DFT results

formula & case & method & remark & ¹⁷O quadrupole coupling C_Q (eQV_zz/h) [MHz] & η_Q \\
\hline
amorphous phase of InGaZnO4 (270 K/ps quench) & O atom (bonded to 1 In, 1 Ga and 2 Zn at 1.88 to 2.18 Å), non-defective cell, melt-quench realization 3 & DFT (r2SCAN) & such values missed their lab check; a learned potential made the glass & 2.33 & 0.54 \\